| Compound | Symmetry | System | Method | Local magnetic moment of the topmost V atoms [Bohr magnetons] |
|---|---|---|---|---|
| V₂WO₆ (100) | P4₂/mnm | terminated by 3 O over V₂W | r2SCAN+U | 1.36 |
| ZrVF6 | Fm-3m | (100) surface, ending in half a plane of F over ZrVF4, 2 F and ZrVF4 | r2SCAN+U | 2.22 |